Calculated properties

Crystal	Space group	System	Method	Remark	Result
CsCl3	R-3m	-	DFT-LDA	-	hole mass (harmonic mean over directions) 2.469 m_e; shear modulus (Hill average) 8.94 GPa; Young's modulus (Hill average) 23.43 GPa; elastic constant C11 38.50 GPa; elastic constant C12 16.42 GPa
Al4InBSb6	P3m1, No. 156	-	r²SCAN	-	formation energy -0.05 eV per atom
TiSnPtS6	R3	+2.4% biaxial strain in the (0001) plane	HSE06+D3(BJ)	-	volume 20.0 Å³ per atom
Ni2LuSi2	I4/mmm, No. 139	-	r²SCAN	without LO-TO splitting	highest zone-center phonon 427 cm⁻¹